Sc3SiS2 (Immm) was studied in r2SCAN meta-GGA, where its phonon-limited resistivity at room temperature along the most conductive direction (r2SCAN) equals 15.57 μΩ-cm, its ratio of the largest to the smallest principal resistivity calculated with r2SCAN equals 1.21, its phonon-limited resistivity at 77 K from the Ziman formula (r2SCAN) equals 1.57 μΩ-cm, its r2SCAN phonon-limited TCR at room temperature equals 0.401 % per K, its Drude mean free time of electrons at room temperature from the r2SCAN functional equals 16.0 fs and its unscreened plasma frequency ω_p from the r²SCAN functional equals 4.18 eV.
Y3P2Se (Immm) was studied in r2SCAN meta-GGA, where its phonon-limited resistivity at room temperature along the most conductive direction (r2SCAN) equals 15.25 μΩ-cm, its ratio of the largest to the smallest principal resistivity calculated with r2SCAN equals 1.06, its phonon-limited resistivity at 77 K from the Ziman formula (r2SCAN) equals 1.94 μΩ-cm, its r2SCAN phonon-limited TCR at room temperature equals 0.379 % per K, its Drude mean free time of electrons at room temperature from the r2SCAN functional equals 16.7 fs and its unscreened plasma frequency ω_p from the r²SCAN functional equals 4.33 eV.
Within r2SCAN meta-GGA, CaPtSi3 (I4mm) is found to have a phonon-limited resistivity at room temperature along the most conductive direction (r2SCAN) of 21.70 μΩ-cm, a ratio of the largest to the smallest principal resistivity calculated with r2SCAN of 1.31, a ρ_ph(77 K) from Ziman's resistivity formula of 2.93 μΩ-cm, a r2SCAN phonon-limited TCR at room temperature of 0.39 % per K, a Drude mean free time of electrons at room temperature from the r2SCAN functional of 8.9 fs and an unscreened plasma frequency ω_p from the r²SCAN functional of 4.82 eV.
Within r2SCAN meta-GGA, NiCuAl2Si2 (P-4m2) is found to have a phonon-limited resistivity at room temperature along the most conductive direction (r2SCAN) of 5.32 μΩ-cm, a ratio of the largest to the smallest principal resistivity calculated with r2SCAN of 1.03, a phonon-limited resistivity at 77 K from the Ziman formula (r2SCAN) of 0.43 μΩ-cm, a r2SCAN phonon-limited TCR at room temperature of 0.42 % per K, a Drude mean free time of electrons at room temperature from the r2SCAN functional of 24.6 fs and an unscreened plasma frequency ω_p from the r²SCAN functional of 6.09 eV.